tetragonal perovskite barium titanium oxide, Sb atom occupying a Ti lattice site; hybrid DFT (HSE06) (remark: the perfect host is probably unstable at 0 K; a charge may not be stable; the host's gap is unsure; this method missed its lab check); transition level below conduction band (+1/0) 0.19 eV; transition level below conduction band (0/-1) 0.05 eV